Calculated properties

rev-vdW-DF2 run on clean alpha-Al2O3 (0001), ordered monolayer of the phosphonic acid C12H27O3P (R-PO(OH)2 → RPO3H* + H*, R = dodecyl, H* on a surface anion), 3.41 molecules per nm², 2 per cell (remark: not checked against measurements; protons moved, so the layer isn't quite the equation's product; includes a rearrangement of the surface) finished: monolayer formation energy per molecule from the uncoated substrate and the vapor (negative values favorable) = -4.54 eV, grafting energy per unit area from the vapour onto the ungrafted surface (negative = favourable) = -15.5 eV/nm²
transition-state theory on HSE06-D3(BJ)//r2SCAN+rVV10 run on dimerized Si0.5Ge0.5(100)-2×1 with one H adsorbed at each end of every dimer, reaction Si-H* + Zr(NMe2)4 → Si-Zr(NMe2)3* + HNMe2 (ligand exchange on a hydrogen-ended surface), 1.22 nm² cell (remark: not checked against measurements; a lower path may exist; one random arrangement of the alloy) finished: log10[k(100 °C)/s⁻¹], starting from the adsorbed state = 6.5, log10[k(200 °C)/s⁻¹], starting from the adsorbed state = 7.8, log10[k(300 °C)/s⁻¹], starting from the adsorbed state = 8.7, log10[k(400 °C)/s⁻¹], starting from the adsorbed state = 9.3
r2SCAN on HSE06 geometries run on α-quartz silicon(IV) oxide (P3_221, trigonal), iridium at the silicon position, charge -3, spin 1, about C1 symmetry, nucleus: O with 2 Si at 1.61 Å, 3.37 Å from the atom with the most spin (remark: the ground state is unsure) finished: electric quadrupole interaction constant eQV_zz/h of O-17 = -5.54 MHz, ∫(ρ↑ − ρ↓) dV over the atom's Voronoi cell = 0.022 electrons
scalar-relativistic ωB97M-V run on single gas-phase pair of neutral Ar and Mo atoms, lowest electronic state found, spin-unrestricted (remark: unlike r2SCAN's) finished: N↑ − N↓ at 0.3 Å separation = 4, N↑ − N↓ at 1.2 Å separation = 2, N↑ − N↓ at 2 Å separation = 4
HSE06 run on charge-compensated Yb-doped tetragonal HfO2 (P42/nmc) with Yb on 12.5% of cation sites and vacancies on 3.12% of O sites, stress-free, one quasi-random Hf28Yb4O62 cell (remark: not checked against measurements; the tetragonal cell is distorted, and is tetragonal only on average; the cell is held, and may deform if free; nearer to cubic than to tetragonal) finished: mean optical dielectric constant = 4.35
HISS run on oxygen interstitial close to the amorphous HfO2/amorphous SiO2 interface, 2.2 Å into the amorphous SiO2 from interface 2, bonded to 1 O + 1 Si at charge 0, bonded to 1 Hf + 1 Si at charge -2 (remark: one site in one model; shallow levels aren't counted; includes a wider rearrangement of the stack) finished: stable charge state at the VBM of amorphous HfO2 = 0.00 e, equilibrium defect charge in the n-type limit, EF = EC of amorphous HfO2 = -2 e
CCSD(T)//PBE0-D3(BJ) run on the gas-phase reaction HfBr → Hf + Br (remark: not checked against measurements; spin-orbit coupling is treated only roughly) finished: bond dissociation enthalpy at 298 K = 403.1 kJ/mol
rev-vdW-DF2 run on SiCl2 adsorbed on the clean NiSi(010) surface, indexed in the Pnma setting with b shortest, coverage 0.89 per nm², intact (remark: not checked against measurements; may include a relaxation of the slab itself; the thin slab distorts; the surface is metastable, as it has a lower form; at best metastable, as a reacted form is lower in r2SCAN+rVV10) finished: binding energy to the surface (negative if bound) = -2.71 eV